{"formula": "low-density amorphous structure of InGaZnO₄ at 5.24 grams per cubic centimetre", "case": "O atom (neighbours Zn at 1.88 Å (which has 3 O), Zn at 2.00 Å (4 O), Zn at 2.03 Å (4 O), Zn at 2.06 Å (5 O)), defect-free, melt-quenched sample 5, broadened by 1 eV, energy scale aligned to the experimental peak of ZnO", "xc": "r2SCAN with half a core hole", "remark": "such values missed their lab check; a learned potential made the glass", "O K-edge onset energy (σ = 0.25 Mb) [eV]": 531.61, "centroid energy of the O K-edge absorption spectrum between 528 and 548 eV [eV]": 538.79, "O K-edge XAS peak position (1st of 4 peaks) [eV]": 534.9, "hν at the 2nd of 4 O K-edge absorption maxima [eV]": 537.4, "energy of the 3rd of 4 peaks in the O K-edge XAS spectrum [eV]": 539.2, "energy position of peak 4 of 4 in the O K-edge X-ray absorption near-edge structure [eV]": 543.8}